Calculated properties

crystal, symmetry, system, theory, remark, result
orthorhombic WSbO5F, #46, -, r2SCAN, -, ρ 4.89 g/cm^3; energy of cohesion 5.16 eV atom⁻¹
LiTbS2, R-3m, -, r2SCAN, -, mean atomic volume 20.6 A^3/atom
orthorhombic Cs2Pt3S4, #69, -, HSEsol, -, magnetization M 0.00 μB/atom
xenotime yttrium phosphate, -, -, a fit to the RPA's screening (on r2SCAN's bands), -, screening parameter μ 1.47 Å⁻¹
orthorhombic InAlP2, #33, -, r2SCAN+rVV10, -, magnetization M 0.00 μB/atom
O3-NaTiO2, R-3m, -, PBE, -, computed band gap 0.00 eV
hexagonal potassium phosphide, #194, element: P, BSE on r2SCAN, -, BSE depth of the lowest-energy P K-edge XAS peak below the CBM -0.7 eV; phosphorus K-edge XANES linear dichroic signal 0.110 Mb
tetragonal BaZnAsF, #129, -, r2SCAN, -, formation enthalpy -2.12 eV atom⁻¹
GdYb4O5, I4/m, -, r2SCAN, -, mean atomic volume 13.7 A^3/atom
triclinic FePdF6, #2, -, r2SCAN+U, -, magnetization M 0.12 μB/atom
hexagonal TiPtGa, #194, -, r2SCAN, -, bulk elastic modulus 170 GPa
RbGaMo2O8, P-3, -, r2SCAN, -, elastic shear modulus 19.4 GPa; Young's modulus 42 GPa
Cs2Fe2O3F2, R-3c, -, r2SCAN, -, mean atomic volume 23.3 A^3/atom
ThOI, P4/nmm, -, r2SCAN+rVV10, -, computed band gap 0.00 eV
rhombohedral Na2Nb4O11, #167, -, HSE06, -, magnetization M 0.00 μB/atom
cubic LuIrSn, #216, -, r2SCAN, -, formation enthalpy -0.77 eV atom⁻¹
K2Mo5O15, P21/m, -, r2SCAN+rVV10, -, ρ 4.41 g/cm^3; formation energy with respect to competing phases 9 meV atom⁻¹; energy of cohesion 5.60 eV atom⁻¹; density of states at the Fermi level 0.06 per eV per atom
Sm3Rh, Pnma, -, PBE, 4f levels left out, computed band gap 0.00 eV
MgVN2, P63/mmc, -, r2SCAN, the magnetic order is undecided, magnetization M 0.00 μB/atom
cubic K2OsTaO6, #225, -, r2SCAN, -, mean atomic volume 12.2 A^3/atom
triclinic Al8V5O20(PO4)3, #1, -, r2SCAN+U, -, ρ 2.17 g/cm^3; formation energy with respect to competing phases 31 meV atom⁻¹
orthorhombic K2PdTe2, #71, -, r2SCAN, -, high-frequency dielectric constant ε_∞ (r2SCAN) 6.92
K2AgCoF6, Fm-3m, -, HSE06, -, computed minimum direct energy gap 4.03 eV
SrMgMn2Ge2, P4/nmm, -, r2SCAN, -, mean atomic volume 21.9 A^3/atom
tetragonal ThIn, #123, -, r2SCAN, -, formation enthalpy -0.34 eV atom⁻¹
triclinic SrGeB2O6, #1, -, PBE, -, mean atomic volume 11.1 A^3/atom
cubic CeTl3, #221, -, r2SCAN, -, magnetization M 0.28 μB/atom
monoclinic SrP4O11, #3, -, r2SCAN, -, magnetization M 0.00 μB/atom
monoclinic KNa3WO5, #12, -, r2SCAN+rVV10, -, ρ 4.29 g/cm^3; formation energy with respect to competing phases 8 meV atom⁻¹; energy of cohesion 4.88 eV atom⁻¹
N3S4Cl, Fmm2, -, r2SCAN+D4, -, mean atomic volume 20.6 A^3/atom
tetragonal Ti2H3, #115, -, PBEsol, -, mean atomic volume 8.1 A^3/atom
Ta3Co2Si3, Cmcm, compare: unasked, BEEF-vdW, -, energy of formation ΔE_f at the BEEF-vdW level -0.628 eV atom⁻¹; σ(ΔE_f) over the BEEF-vdW ensemble 0.164 eV atom⁻¹